optB88-vdW run on Sn2CGe (space group R3m, rhombohedral), uniaxial strain ∥ [1-100]: +2% finished: DOS within ~0.2 eV of EF = 0.185 states/eV per atom, average electron speed at the Fermi level = 4.316 10⁵ m/s
LAK run on Ga5AsSb4 (space group P4/mmm), on the lattice of In5AsSb4 finished: DOS within ~0.2 eV of EF = 0.478 states/eV per atom
DFT-PBE run on hcp copper (space group P63/mmc, hexagonal) finished: DOS within ~0.2 eV of EF = 0.336 states/eV per atom, average electron speed at the Fermi level = 9.825 10⁵ m/s
DFT-PBE run on Ni4GeSi (space group P-6m2, hexagonal) finished: DOS within ~0.2 eV of EF = 0.582 states/eV per atom
DFT-PBEsol run on rutile vanadium(IV) oxide, (100) in-plane biaxial strain of +1.6%, no out-of-plane cell relaxation finished: DOS within ~0.2 eV of EF = 0.529 states/eV per atom, spin polarization ratio near the Fermi energy = 93.04 %, maximum spin magnetic moment on a single atom = 1.039 μ_B, strain energy Es = 7.766 meV/atom, mean in-plane stress σ∥ (positive = tensile) = 8.398 GPa
DFT (LDA) run on Mn2SbAs (space group P-6m2) finished: DOS within ~0.2 eV of EF = 0.550 states/eV per atom, average electron speed at the Fermi level = 3.580 10⁵ m/s, spin polarization ratio near the Fermi energy = -12.35 %, maximum spin magnetic moment on a single atom = 3.069 μ_B
optB88-vdW run on AuCuSn2 (space group Imm2, orthorhombic), -1.5% [010] uniaxial strain, lateral dimensions fixed finished: DOS within ~0.2 eV of EF = 0.338 states/eV per atom, strain energy Es = 2.030 meV/atom, uniaxial stress (tension positive) = -2.113 GPa
WC run on PdFe (space group Pm-3m, cubic) (remark: not the ground state) finished: DOS within ~0.2 eV of EF = 1.433 states/eV per atom, average electron speed at the Fermi level = 2.858 10⁵ m/s, spin polarization ratio near the Fermi energy = -83.29 %, maximum spin magnetic moment on a single atom = 3.015 μ_B [measured: PdFe (CuAuI type, P4/mmm): ordered moment = 2.85 μB (for Fe)]
DFT-r2SCAN run on SrZnRuO4 (space group I4mm) finished: DOS within ~0.2 eV of EF = 0.462 states/eV per atom
PW91 run on TiZrPTe2, nanosheet finished: DOS within ~0.2 eV of EF = 0.449 states/eV per atom
DFT-r2SCAN run on La2CdPb (space group Amm2, orthorhombic) (remark: doubtful: the average over energy may be far from the value at the Fermi level itself, and can even change the other way) finished: DOS within ~0.2 eV of EF = 1.193 states/eV per atom
DFT-PBE run on titanium monosilicide (space group Cmmm, orthorhombic) finished: DOS within ~0.2 eV of EF = 0.558 states/eV per atom
DFT-PBEsol run on Pr2AuO4 (space group I4/mmm, tetragonal) finished: DOS within ~0.2 eV of EF = 1.973 states/eV per atom, spin polarization ratio near the Fermi energy = 97.36 %, maximum spin magnetic moment on a single atom = 1.814 μ_B
DFT-PBEsol run on MnFePtNi (space group Pmmm, orthorhombic) finished: DOS within ~0.2 eV of EF = 1.039 states/eV per atom, spin polarization ratio near the Fermi energy = -46.99 %, maximum spin magnetic moment on a single atom = 3.301 μ_B
DFT-PBEsol run on rocksalt titanium(IV) carbide, +2% [001] uniaxial strain, lateral dimensions fixed finished: DOS within ~0.2 eV of EF = 0.153 states/eV per atom, average electron speed at the Fermi level = 5.607 10⁵ m/s, strain energy Es = 5.472 meV/atom, uniaxial stress (tension positive) = 9.987 GPa
DFT-PBEsol run on HfTa (space group Cmmm, orthorhombic) finished: DOS within ~0.2 eV of EF = 1.598 states/eV per atom, average electron speed at the Fermi level = 4.277 10⁵ m/s